Simulation summary

* SnGe2Pb2 (Cm): optPBE-vdW formation energy 0.19 eV/atom
* SrIn2P2 (R-3m): optB88-vdW formation energy -0.67 eV/atom
* LiH2N (P-421m): HSE06+D3(BJ) formation energy -0.59 eV/atom; vs expt.: LiH2N (I-4): formation enthalpy = -179.6 kJ/mol
* Lu2TiO5 (C2/c): DFT-PBEsol formation energy -3.40 eV/atom
* Al2HfN (Immm): RPA@r2SCAN formation energy -0.56 eV/atom
* HfZrGeP (R3m): DFT-PBEsol formation energy -1.00 eV/atom
* BaSr2MgAg2 (I4mm): DFT-PBEsol formation energy -0.16 eV/atom
* AgZrPd2 (P4/mmm): DFT-PBEsol formation energy -0.53 eV/atom
* Hg2Mg2S3Se (Pmm2): DFT-r2SCAN formation energy -0.91 eV/atom
* chalcopyrite CuGaS2: PET-OMAD-S (machine-learned potential) formation energy -0.62 eV/atom
* TaV2W2Mo (Amm2): DFT-r2SCAN formation energy -0.07 eV/atom
* TaAu (Pm-3m), (1+1) SL: DFT (LDA) formation energy 0.16 eV/atom
* TaNb3W2Zn2 (I4mm): DFT-HSE06 formation energy -0.04 eV/atom
* BeZn3SeS3 (Pmm2): DFT-PBEsol formation energy -0.83 eV/atom
* Zr2SiPTe2 (P-4m2): r2SCAN-L (remark: doubtful: it includes the strain energy of another functional's geometry) formation energy -0.94 eV/atom
* LaMnCoP2 (I-4m2): DFT-PBEsol formation energy -1.08 eV/atom
* Rh6Cu3SnSi2 (Immm): r2SCAN+SOC (remark: doubtful: it includes the strain energy of another functional's geometry) formation energy -0.49 eV/atom
* AgAu2Cu5 (Cmmm): vdW-DF-cx (remark: doubtful: it includes the strain energy of another functional's geometry) formation energy -0.02 eV/atom
* NbCu3 (P4/mmm): DFT-HSE06 (remark: doubtful: it includes the strain energy of another functional's geometry) formation energy 0.11 eV/atom
* Sr2CdBi2 (Cmc21): optB88-vdW formation energy -0.75 eV/atom
* La6Sb2Bi3As (C2): DFT-HSE06 formation energy -1.45 eV/atom
* orthorhombic BaGeO3: WC (remark: doubtful: it includes the strain energy of another functional's geometry) formation energy -2.42 eV/atom
* Mg2NbIn (P4/mmm): PET-OMat-S (machine-learned potential) formation energy 0.03 eV/atom
* KAgTiF6 (P312): rSCAN (remark: doubtful: it includes the strain energy of another functional's geometry) formation energy -3.04 eV/atom